r²SCAN predicts that the N-terminated rock-salt TaN(111) / Si-terminated fluorite CoSi2(111) junction (listed from the bottom up, matched at 13:9 surface cells, strained by up to 0.3%, each crystal's close-packed rows turned from the last one's by 14°) (remark: this method missed its lab check; an idealized interface; a layer is distorted or partly rebuilt; counted to the lower form of the bare face) has a work of adhesion (W_adh) between the lower TaN slab and the upper CoSi2 slab of 1.11 J m⁻². r²SCAN predicts that the (111) fcc Al/(001) B20 CoSi heterojunction (bottom-to-top order, 15:5 surface-cell match, maximum strain 3%, 3° twist between close-packed rows of successive crystals) (remark: this method missed its lab check; an idealized interface) has an Al/CoSi work of adhesion, Al lower and CoSi upper of 2.10 J m⁻².